amorphous InGaZnO4 (a-InGaZnO4), O atom (of a hydroxyl; neighbours Ga at 1.90 Å (which has 4 O), In at 2.17 Å (5 O); H at 0.981 Å; 0.98 Å from the defect) at interstitial H (charge +1; as a hydroxyl; nearest metals Ga at 2.5 Å, Ga at 2.6 Å, In at 2.6 Å, Ga at 2.9 Å and Zn at 3.1 Å), broadening of 1 eV, energy axis shifted so the ZnO peak matches experiment by r²SCAN with a full core hole (remark: not checked against measurements; a learned potential made the glass) -> O K-edge peak absorption cross section (single peak) 1.31 Mb